DFT results

We ran DFT-r2SCAN on the (010) surface of Ge2BiSbTe5 (Cm) (12.1 Å film) and found that its VBM depth below vacuum is 4.73 eV.
Experiment gives SiO2 (amorphous) an ionisation energy of 9.4 eV. We ran rVV10 on rutile-type SiO2(101) surface (film thickness 4.5 Å) and found that its VBM depth below vacuum is 7.74 eV.
When rhombohedral KScO2(11-20) surface (R-3m, no. 166) (film thickness 9.6 Å) is calculated with DFT (LDA), the VBM depth below vacuum is 4.11 eV.
We ran DFT-PBEsol on rhombohedral Si9C(11-20) surface (R3m, no. 160) (film thickness 3.7 Å) and found that its VBM depth below vacuum is 5.19 eV.
We ran DFT-PBE on rhombohedral Ga2Al3Sb5(11-20) surface (R3m, no. 160) (film thickness 6.6 Å) and found that its VBM depth below vacuum is 4.77 eV.
We ran HSEsol on the (10-10) surface of Pb3SeTe2 (P-3m1) (15.5 Å film) and found that its VBM depth below vacuum is 4.93 eV.
We ran DFT (LDA) on tetragonal AgInTe2(110) surface (I-42d, no. 122) (film thickness 6.7 Å) and found that its VBM depth below vacuum is 5.37 eV.
When rhombohedral Mg2CdZnO4(11-20) surface (R-3m, no. 166) (film thickness 6.1 Å) is calculated with PBE+D3(BJ), the VBM depth below vacuum is 4.85 eV.
When tetragonal Pb5S4Te(110) surface (I4/m, no. 87) (film thickness 13.4 Å) is calculated with DFT-PBEsol, the VBM depth below vacuum is 4.33 eV.
Measurements on AlN (P63mc) find an ionisation energy of 9.5 eV (air-exposed epitaxial film, unchanged after sputter and anneal, synchrotron ARUPS). We ran DFT-PBE on zincblende AlN(110) surface (film thickness 7.8 Å) and found that its VBM depth below vacuum is 5.47 eV.
When trigonal SnGeSi(11-20) surface (P3m1, no. 156) (H-capped slab of thickness 4.2 Å) is calculated with DFT-PBE, the VBM depth below vacuum is 4.93 eV.
In experiments on SnO (P4/nmm), the ionisation energy is 4.65 eV (film, p-type, measured in air, photoelectron spectroscopy in air). We ran PBE+D3(BJ) on an atomically thin sheet of alpha-SnO (4 monolayers) and found that its VBM depth below vacuum is 4.22 eV.